At the PBEsol ΔSCF on r2SCAN+rVV10 geometries level, a C atom (bonded to H, 2 C and Co; one of 5 alike) of intact adsorbed CoCp2 on bare Mo(110) (coverage 0.89 per nm²) (remark: its lab check passed, but had no case like this; partly dissociated, with a bond stretched by over 18%) shows a binding energy of the C 1s photoemission line (zero at the Fermi level, calibrated using one measured line) of 284.45 eV.
At the PBEsol ΔSCF on r2SCAN+rVV10 geometries level, a C atom (in C6H21HfN3O4Ta; bonded to 3 H and N; one of 6 alike) of the adsorbed product of the step Ta-O-H* + Hf(NMe2)4 → Ta-O-Hf(NMe2)3* + HNMe2 (earlier: TaCl5 binds at O-H and loses Cl as HCl, then H2O replaces the grafted group's Cl with OH, releasing HCl (four times)) on α-cristobalite SiO2(101) with 4.9 single silanols per nm² (coverage 0.61 per nm²) (remark: its lab check passed, but had no case like this; the product may have lower forms) shows an EB(C 1s) (adsorbate-free surface E_vac = 0, calibrated to one experimental line) of 290.52 eV.